DFT results

compound; symmetry; case; method; remark; isotropic ⁹¹Zr HFCC [MHz]
HfO2; Pca21; Ti on Hf's site next to Zr on Hf's site, charge -1, spin 1/2, about C1 symmetry, nucleus: Zr with 7 O at 2.04 to 2.30 Å, part of the defect, 3.73 Å from the atom with the most spin; r2SCAN on HSE06 geometries; "hardly checked against measurements for such a metal; the isotropic part is numerically unsure by about 3 MHz; the electron may be partly the host's own; the isotropic part lacks core polarization; in a test radical the isotropic part was over 25% off the all-electron value"; 2.50
ordered Hf0.5Zr0.5O2; Pc, no. 7; pair made of a substitutional titanium impurity at the hafnium site and a substitutional yttrium impurity at the zirconium site (Ti_{Hf}–Y_{Zr}), polar orthorhombic phase, Hf and Zr in alternate (001) planes, charge 0, spin 1/2, about C1 symmetry, nucleus: Zr with 7 O at 1.98 to 2.29 Å, 3.15 Å from the atom with the most spin; HSE06 hybrid DFT; "hardly checked against measurements for such a metal; a lower, rearranged state exists; the isotropic part is numerically unsure by about 3 MHz; the isotropic part lacks core polarization"; 3.77
ZrSiO4; I41/amd, no. 141; pair made of an oxygen vacancy and hydrogen at an interstitial site (V_{O}–H_{i}), charge 0, spin 1/2, about Cs symmetry, nucleus: Zr with 7 O at 2.14 to 2.29 Å, with the most spin; r2SCAN on HSE06 geometries; "hardly checked against measurements for such a metal; this charge is never the stable one; much of the isotropic part may be the PAW potential's error; the isotropic part is numerically unsure by about 3 MHz; the orbital term is left out, and may be large; the isotropic part lacks core polarization; in a test radical the isotropic part was over 25% off the all-electron value"; 46.2
monoclinic ZrO2; P21/c; Ni on Zr's site, charge 0, spin 1, about C1 symmetry, nucleus: Zr with 7 O at 2.05 to 2.28 Å, 3.87 Å from the atom with the most spin; HSE06 hybrid DFT; "hardly checked against measurements for such a metal; a lower, rearranged state exists; the isotropic part is numerically unsure by about 3 MHz; the isotropic part lacks core polarization"; 5.07
wurtzite AlN; P63mc; Mg on Al's site next to Zr on Al's site, charge +1, spin 1/2, about Cs symmetry, nucleus: Zr with 5 N at 2.03 to 2.91 Å, part of the defect, 5.03 Å from the atom with the most spin; r2SCAN on HSE06 geometries; "the isotropic part is numerically unsure by about 3 MHz; rough, as it's sensitive to the k-mesh; the isotropic part lacks core polarization; in a test radical the isotropic part was over 25% off the all-electron value"; -5.25